4H-SiC, beryllium-for-silicon substitution adjacent to a hydrogen interstitial, 4H polytype, charge 0, spin 1/2, on the quasi-cubic site of Si, about C1 symmetry, nucleus: Be with 1 H at 1.65 Å and 3 C at 1.74 to 1.93 Å, part of the defect, 1.93 Å from the atom with the most spin | HSE06 | principal ⁹Be hyperfine value (smallest in size): 2.01 MHz | principal ⁹Be hyperfine value (middle in size): 6.96 MHz | principal ⁹Be hyperfine value (largest in size): 7.74 MHz